[GGA-PBEsol] ScCu4P2 [P42/mnm], neutral Cu-on-Sc antisite, 28-atom cell: average DOS within approximately ±0.4 eV of the Fermi level = 0.268 states/eV per atom
[OFR2] VTi5C3N3 [Pm, #6]: average DOS within approximately ±0.4 eV of the Fermi level = 0.386 states/eV per atom
[HISS] GeS [Amm2, #38], neutral interstitial hydrogen atom, 24 atoms/cell: average DOS within approximately ±0.4 eV of the Fermi level = 0.125 states/eV per atom
[r²SCAN] perovskite NiGdO3 [Pnma, #62], sulfur replacing oxygen (4-fold site), substitution level 1/24: average DOS within approximately ±0.4 eV of the Fermi level = 0.132 states/eV per atom, spin polarization around the Fermi energy = 95.12 %, largest atomic spin magnetic moment = 6.933 Bohr magnetons
[r²SCAN] hafnium tantalum niobium carbide (HfTaNbC3) [P4mm, #99], neutral hafnium vacancy (site 1 of 2), 48 atoms/cell: average DOS within approximately ±0.4 eV of the Fermi level = 0.266 states/eV per atom
[SOGGA] lanthanum iron tin nitride (LaFeSnN) [P4/nmm, #129]: average DOS within approximately ±0.4 eV of the Fermi level = 0.443 states/eV per atom, spin polarization around the Fermi energy = -19.75 %, largest atomic spin magnetic moment = 2.212 Bohr magnetons
[HSE] La-Ga compound LaGa2 [Fd-3m, #227], lead replacing gallium, doped with 3.12% lead: average DOS within approximately ±0.4 eV of the Fermi level = 0.397 states/eV per atom
[GGA-PBEsol] LaCo4B [P6/mmm], Zr substituting for La (18-fold site), 1 in 6: average DOS within approximately ±0.4 eV of the Fermi level = 1.135 states/eV per atom, spin polarization around the Fermi energy = -50.86 %, net μ_spin per cell = 18.66 Bohr magnetons, largest atomic spin magnetic moment = 1.546 Bohr magnetons
[HISS] Cs-Hg compound CsHg [P-1, #2], zinc replacing mercury (9-fold site), substitution level 1/16: average DOS within approximately ±0.4 eV of the Fermi level = 0.612 states/eV per atom
[optB88-vdW] TaIr [Pmma], W substituting for Ir (site 1 of 2), 16.7% W: average DOS within approximately ±0.4 eV of the Fermi level = 0.739 states/eV per atom
[SCAN+rVV10] Co-Cu compound Co3Cu [P3m1, #156]: average DOS within approximately ±0.4 eV of the Fermi level = 0.674 states/eV per atom, spin polarization around the Fermi energy = -59.87 %, largest atomic spin magnetic moment = 1.805 Bohr magnetons
[r²SCAN] Mo2NbSSe5, neutral selenium vacancy (site 1 of 5) in a sheet, 27 atoms/cell: average DOS within approximately ±0.4 eV of the Fermi level = 0.322 states/eV per atom
[MS-B86bl] Hf2ZrTaSi2 [Fmm2], W substituting for Hf, 1 in 12: average DOS within approximately ±0.4 eV of the Fermi level = 0.461 states/eV per atom
[GGA-PBEsol] Mn-Fe-Al compound MnFeAl2 [I-4m2, #119]: average DOS within approximately ±0.4 eV of the Fermi level = 0.755 states/eV per atom, spin polarization around the Fermi energy = -34.97 %, largest atomic spin magnetic moment = 2.502 Bohr magnetons
[GGA-PBEsol] Mg-Sc-Sn compound MgSc2Sn [P4/mmm, #123], neutral magnesium vacancy, 32 atoms/cell: average DOS within approximately ±0.4 eV of the Fermi level = 0.969 states/eV per atom
[GGA-PBEsol] LaRuIrP2 [P4/nmm], neutral Ru vacancy, 30-atom cell: average DOS within approximately ±0.4 eV of the Fermi level = 0.448 states/eV per atom
[HSE] Ti2Ag [I4/mmm], In substituting for Ti, 1 in 18: average DOS within approximately ±0.4 eV of the Fermi level = 0.430 states/eV per atom
[GGA-PBEsol] Sr-Pt-Pd compound Sr2PtPd3 [R-3m, #166]: average DOS within approximately ±0.4 eV of the Fermi level = 0.489 states/eV per atom
[rVV10] TiHf3Se6Te2 [P2/m, #10], antimony replacing selenium (next to 3 Hf), substitution level 1/24: average DOS within approximately ±0.4 eV of the Fermi level = 0.392 states/eV per atom
[r²SCAN] molybdenum chromium carbide (MoCrC2) [P-3m1, #164], neutral carbon antisite on the chromium site (site 2 of 2), 32 atoms/cell: average DOS within approximately ±0.4 eV of the Fermi level = 0.467 states/eV per atom
[r2SCAN+rVV10] Hf2Si [I4/mcm], Co substituting for Hf, 1 in 16: average DOS within approximately ±0.4 eV of the Fermi level = 0.504 states/eV per atom, spin polarization around the Fermi energy = 3.94 %, net μ_spin per cell = 2.491 Bohr magnetons, largest atomic spin magnetic moment = 1.824 Bohr magnetons
[HSE] CuAl3 [I4/mmm]: average DOS within approximately ±0.4 eV of the Fermi level = 0.319 states/eV per atom
[LDA] Ca5Zn2Al [Fmmm]: average DOS within approximately ±0.4 eV of the Fermi level = 0.867 states/eV per atom
[LDA] chromium tin oxide (CrSnO2) [P63/mmc, #194], lead replacing tin, substitution level 1/8: average DOS within approximately ±0.4 eV of the Fermi level = 0.257 states/eV per atom, spin polarization around the Fermi energy = 55.09 %, net μ_spin per cell = 23.63 Bohr magnetons, largest atomic spin magnetic moment = 2.824 Bohr magnetons